Relaxed structures from a DFT study of the aqueous equilibrium [Ba(C3H2O4)(H2O)6] ⇌ [Ba(C3H2O4)(OH)(H2O)5]⁻ + H⁺; ligand, in any protonation state: malonate

They can include metastable forms and fragments. Learned potentials proposed many of the starting structures.

A dissolved species (1 Ba, 3 C, 15 H and 11 O atoms, charge -1, singlet), relaxed in B3LYP-D4 in a continuum of water:
30
pbc="F F F"
Ba -0.398 0.023 0.056
O 4.545 -3.348 -2.178
C 3.618 -2.678 -1.657
O 3.715 -1.459 -1.327
C 2.293 -3.427 -1.402
C 1.17 -2.535 -0.907
O 0.454 -1.929 -1.762
O 1.01 -2.384 0.342
H 2 -3.918 -2.342
H 2.507 -4.213 -0.661
O -2.512 1.699 1.993
O -3.239 0.42 -0.221
O -2.012 -0.9 2.243
O -0.698 1.59 -2.287
O 0.081 1.402 2.525
O 2.289 0.546 -0.285
O -1.3 2.98 0.035
H -3.137 2.171 2.561
H -3.548 1.011 -0.924
H -3.202 0.984 0.606
H -1.57 -1.134 3.073
H -2.328 0.042 2.363
H -1.343 1.415 -2.989
H -1.072 2.324 -1.759
H 0.584 2.23 2.516
H -0.883 1.67 2.524
H 2.671 1.35 -0.667
H 2.801 -0.212 -0.68
H -1.832 2.658 0.828
H -0.665 3.621 0.387

A dissolved species (1 Ba, 3 C, 13 H and 10 O atoms, charge -1, singlet), relaxed in B3LYP-D4 in a continuum of water:
27
pbc="F F F"
Ba 0.186 0.31 0.888
O -0.996 1.662 -1.07
C -1.727 1.621 -2.108
O -2.53 2.519 -2.451
C -1.643 0.373 -3.011
C -0.482 -0.536 -2.643
O -0.691 -1.437 -1.767
O 0.642 -0.326 -3.173
H -1.552 0.711 -4.053
H -2.598 -0.165 -2.907
O 0.889 -2.343 0.205
O 2.193 0.523 -1.068
O 0.843 1.908 2.967
O -0.837 0.056 3.607
O -2.272 -1.013 0.371
O 2.712 0.222 2.395
H -0.474 -0.586 4.236
H 1.812 -2.578 0.027
H -2.539 -1.827 0.824
H 1.802 0.18 -1.907
H 2.155 0.96 2.804
H 0.902 2.828 3.258
H 2.855 -0.424 3.102
H -0.208 0.847 3.623
H 0.467 -2.22 -0.681
H -1.93 -1.298 -0.513
H 3.02 0.033 -0.951

A dissolved species (1 Ba, 3 C, 15 H and 11 O atoms, charge -1, singlet), relaxed in B3LYP-D4 in a continuum of water:
30
pbc="F F F"
Ba 0.135 0.862 -0.271
O -1.259 -3.423 -0.718
C -0.813 -3.343 0.461
O 0.402 -3.499 0.779
C -1.782 -2.955 1.585
C -1.576 -1.468 1.895
O -1.774 -0.651 0.946
O -1.186 -1.131 3.047
H -1.585 -3.556 2.481
H -2.819 -3.105 1.253
O -0.122 3.678 -0.321
O 1.742 1.113 -2.561
O -0.493 -1.182 -2.122
O -1.832 2.391 -1.75
O 2.233 2.819 0.295
O 0.157 1.18 2.543
O 1.871 -1.204 0.53
H 2.889 3.053 -0.377
H -1.243 3.075 -1.276
H -0.53 4.192 0.39
H 0.981 1.202 3.053
H 2.272 1.895 -2.779
H 1.409 -2.074 0.618
H -0.745 -2.039 -1.701
H 1.392 3.343 0.057
H 0.127 -1.419 -2.828
H 1.545 0.698 -3.415
H -1.734 2.561 -2.698
H 2.672 -1.394 0.02
H -0.336 0.379 2.865

A dissolved species with 12 outer waters (1 Ba, 3 C, 39 H and 23 O atoms, charge -1, singlet), relaxed in B3LYP-D4 in a continuum of water:
66
pbc="F F F"
Ba -0.497 -0.157 -0.118
O -0.813 -4.463 0.213
C -0.936 -3.533 1.059
O -0.045 -2.667 1.288
C -2.248 -3.406 1.842
C -2.541 -1.927 2.08
O -2.778 -1.22 1.059
O -2.467 -1.46 3.255
H -2.133 -3.945 2.794
H -3.067 -3.866 1.274
O -1.467 2.541 -0.338
O 0.925 0.558 -2.485
O -0.617 -2.443 -1.854
O -2.504 0.827 -1.995
O 1.031 2.376 0.254
O -0.65 0.57 2.637
O 2.094 -1.067 0.682
H 1.595 2.513 -0.524
H -2.292 1.602 -1.385
H -1.882 2.839 0.489
H 0.251 0.393 3.006
H 1.742 1.053 -2.263
H 1.719 -1.957 0.823
H -0.588 -3.273 -1.339
H 0.076 2.616 -0.005
H 0.194 -2.446 -2.408
H 0.385 1.137 -3.077
H -2.106 1.086 -2.849
H 2.76 -1.139 -0.048
H -1.263 -0.082 3.045
O 3.33 1.743 -1.67
H 3.8 2.274 -2.33
H 3.801 1.908 -0.809
O 2.007 0.152 3.219
H 2.179 -0.294 2.36
H 2.271 1.085 3.061
O 2.559 2.747 2.39
H 1.893 2.739 1.649
H 2.466 3.599 2.84
O -0.818 2.062 -3.937
H -0.909 2.926 -3.449
H -0.724 2.283 -4.875
O -1.155 4.193 -2.319
H -1.29 3.617 -1.49
H -0.341 4.692 -2.155
O -1.081 -2.804 5.174
H -1.074 -2.199 5.93
H -1.602 -2.329 4.478
O 3.786 -1.067 -1.479
H 3.713 -0.103 -1.65
H 3.193 -1.471 -2.149
O -5.016 -0.253 -1.902
H -4.128 0.175 -1.965
H -5.605 0.33 -2.403
O 1.74 -1.892 -3.24
H 1.432 -0.954 -3.137
H 1.869 -2.03 -4.19
O 4.604 2.034 0.707
H 5.321 2.685 0.695
H 3.959 2.368 1.376
O -1.908 3.028 2.652
H -1.238 3.719 2.762
H -1.401 2.182 2.685
O -2.877 -6.078 -0.508
H -2.13 -5.489 -0.229
H -2.501 -6.639 -1.202

A dissolved species with 12 outer waters (1 Ba, 3 C, 41 H and 24 O atoms, charge -1, singlet), relaxed in B3LYP-D4 in a continuum of water:
69
pbc="F F F"
Ba -0.415 0.626 -0.346
O -1.458 -3.881 0.051
C -0.861 -3.567 1.11
O 0.405 -3.571 1.247
C -1.67 -3.076 2.315
C -1.7 -1.545 2.3
O -2.135 -0.984 1.253
O -1.277 -0.909 3.307
H -1.221 -3.434 3.249
H -2.706 -3.436 2.236
O 0.545 2.93 -1.842
O 1.791 -0.057 -2.09
O -1.273 -1.702 -1.74
O -3.036 1.628 -0.727
O 1.761 2.464 0.412
O -1.012 1.608 2.301
O 1.427 -1.035 1.027
H 2.66 2.083 0.322
H -3.362 2.04 0.107
H 0.19 3.827 -1.915
H -0.263 2.09 2.717
H 2.478 -0.64 -1.697
H 1.066 -1.924 1.25
H -1.272 -2.551 -1.247
H 1.443 2.8 -0.483
H -0.757 -1.825 -2.565
H 2.26 0.733 -2.455
H -3.182 2.269 -1.458
H 2.198 -1.241 0.449
H -1.106 0.75 2.79
O -0.994 1.339 -3.22
H -0.318 2 -2.865
H -0.531 0.699 -3.785
O -3.859 -0.684 -2.151
H -2.976 -1.116 -2.121
H -3.712 0.151 -1.657
O 1.364 2.779 3.022
H 1.542 2.866 2.049
H 1.598 3.626 3.427
O -3.532 2.546 1.817
H -2.611 2.3 2.085
H -3.585 3.506 1.94
O -4.55 -1.968 0.263
H -3.693 -1.694 0.658
H -4.487 -1.592 -0.641
O 1.04 -1.36 4.765
H 1.672 -0.8 4.272
H 0.201 -1.275 4.258
O 1.952 -4.134 -0.876
H 2.389 -4.98 -0.696
H 1.34 -3.982 -0.101
O -3.227 2.893 -3.185
H -2.43 2.34 -3.373
H -2.935 3.807 -3.314
O 0.274 -1.224 -3.988
H 0.96 -0.857 -3.372
H 0.752 -1.77 -4.629
O 2.724 2.307 -3.097
H 3.474 2.672 -2.605
H 1.895 2.67 -2.633
O 4.211 1.16 0.789
H 3.838 0.852 1.646
H 4.935 1.755 1.031
O 2.694 0.29 3.037
H 2.17 -0.179 2.34
H 2.246 1.156 3.153
O 3.365 -1.852 -0.755
H 4.303 -1.949 -0.535
H 2.982 -2.767 -0.83
